Calculated properties

F6 In1 V1 Zn1 in C2
functional: r²SCAN+U
shear modulus: 11.8 GPa
Young's modulus: 32.0 GPa
Poisson ratio: 0.36
density: 3.92 g/cm³
hydrostatic bulk modulus: 33.8 GPa
universal anisotropy index: 1.2